* Sr₂PtPd₃Ga₄ (P4̄m2, no. 115): DFT-r2SCAN a 4.425 Å, unit-cell parameter c 10.16 Å